Calculated properties

Task: estimate the r2SCAN meta-GGA result for the (100) surface of MnPd7Ge2 in I4/mmm.
Answer: surface energy 1.42 J/m^2

Task: estimate the r²SCAN+rVV10 result for CaZn5 in P6/mmm.
Answer: ρ 6.06 g/cm3, cohesive energy of the solid 2.03 eV per atom and Fermi-level density of states 0.303 per eV per atom

Task: estimate the r2SCAN meta-GGA result for Fe6NiGaN2 in Fm-3m.
Answer: E$_f$ -0.05 eV per atom

Task: estimate the r²SCAN+rVV10 result for Ba3GeO in Pnma.
Answer: ρ 5.46 g/cm3, decomposition energy (negative if stable) -34 meV atom⁻¹ and cohesive energy of the solid 4.28 eV per atom